Computed values

At the B3LYP level, trigonal In3P2As(11-20) (P3m1) (8.5-Å-thick slab) shows a computed energy band gap of 2.07 eV.